According to harmonic transition-state theory on rev-vdW-DF2, the reaction Ru(dmpd)2* + H* → Ru(dmpd)* + Hdmpd* on Ru(10-11) (Hdmpd: 2,4-dimethyl-1,3-pentadiene, dmpd: 2,4-dimethylpentadienyl) (remark: this method missed its lab check on barriers; the path may rise further; only an estimate, as no saddle converged) has a log10 of the forward rate constant in s⁻¹ at 200 °C, per site at unit coverages of -1.9, a log10 of the forward rate constant in s⁻¹ at 300 °C, per site at unit coverages of 0.7, a log10 of the forward rate constant in s⁻¹ at 400 °C, per site at unit coverages of 2.5 and a lg(k_rev/s⁻¹) at 300 °C, site-normalised, unit coverages of -31.8.